Computed values

NaCdScF₆ [P4₂nm, no. 102] by HSE → theoretical band gap 7.51 eV
Pb₂NpCl₈ [C2/m, no. 12] by r2SCAN+rVV10 → energy above hull 33 meV/atom, cohesive energy 3.72 eV/atom, density 4.81 g/cm³, formation energy with spin-orbit coupling -1.699 eV/atom
LaNi₂GeN [Cmcm, no. 63] by r²SCAN → reflectance (450 nm) 42 %, reflectance (550 nm) 48 %, reflectance (633 nm) 54 %, reflectance (650 nm) 55 %
Y₂Ir₂Ge [C2/c, no. 15] by r²SCAN → reflectance (450 nm) 42 %, reflectance (550 nm) 44 %, reflectance (633 nm) 47 %, reflectance (650 nm) 48 %
Na₂LiNiCl₆ [P1, no. 1] by r2SCAN+U shifted to the HSE06 gap → refractive index at 589 nm (at 22° from b) 0.88, refractive index at 589 nm (at 56° from c) 1.66, refractive index at 589 nm (at 40° from a) 2.13
Ag₄Au₄In₃ [Immm, no. 71] by r²SCAN → electrons per atom (filled shells, Ag 4d) 9.8, band centre from the Fermi level (filled shells, Ag 4d) -4.87 eV, electrons per atom (filled shells, Au 5d) 9.7, band centre from the Fermi level (filled shells, Au 5d) -4.71 eV, electrons per atom (filled shells, In 5s) 1.3, band centre from the Fermi level (filled shells, In 5s) -5.81 eV
Ba2Ti3Ru4O18 [P21/c] by r2SCAN shifted to the HSE06 gap → refractive index at 589 nm (along b) 2.95, refractive index at 589 nm (at 3° from c) 3.28, refractive index at 589 nm (nearly perpendicular to the bc plane) 3.43
CsGdSeS [P63mc], 155Gd Mössbauer spectrum by r2SCAN+rVV10 → isomer shift against a source in SmPd3 (Gd) 0.52 mm/s, quadrupole coupling (Gd) 2.06 mm/s, field gradient Vzz (Gd) 4.67 ×10²¹ V/m², field gradient's asymmetry (Gd) 0.01
Rb₃WH₇ [Fmm2, no. 42] by r²SCAN → electron density of states mass 2.6 m_e, effective density of conduction states at 300 K 1.1e+20 per cm³, distance to the next conduction band of its spin 0.30 eV, hole mass 16 m_e, hole density of states mass 16 m_e, effective density of valence states at 300 K 1.7e+21 per cm³
AcMgSnH [P4/nmm] by HSE → theoretical band gap with spin-orbit coupling 0.00 eV
HgAuO₂ [P1̄, no. 2] by r2SCAN shifted to the HSE06 gap → refractive index at 589 nm (at 37° from a) 2.72, refractive index at 589 nm (at 38° from b) 3.20, refractive index at 589 nm (nearly perpendicular to the ab plane) 3.43
Y₂AgAl₃ [Fmmm, no. 69] by r²SCAN → colour CIELAB (L*) 72, colour CIELAB (a*) 6, colour CIELAB (b*) 1, colour CIELAB (C*) 7
Zr₂BiS [R3m, no. 160] by r²SCAN → states at the Fermi level 0.59 per eV per atom
CaLaBiFeO₆ [Pc, no. 7] by r2SCAN+U → bulk over shear modulus 2.47, longitudinal sound speed 5.84 km/s, transverse sound speed 3.00 km/s, mean sound speed 3.36 km/s, Debye temperature 421 K, minimum lattice thermal conductivity 1.2 W/(m K)
PrAu₂Si₂ [I4/mmm, no. 139] by r²SCAN → elastic constant (C11) 191 GPa, elastic constant (C12) 60.4 GPa, elastic constant (C13) 98.7 GPa, elastic constant (C33) 199 GPa, elastic constant (C44) 73.9 GPa, elastic constant (C66) 37.6 GPa
NaLu(CO₃)₂ [C2/c, no. 15] by r2SCAN shifted to the HSE06 gap → onset of direct absorption at 1 per μm 6.98 eV, theoretical onset above band gap 0.30 eV, onset of direct absorption at 10 per μm 7.47 eV, direct absorption at 589 nm 0.00 per μm, efficiency of an ideal solar cell 0.5 μm thick by direct absorption 0.0 %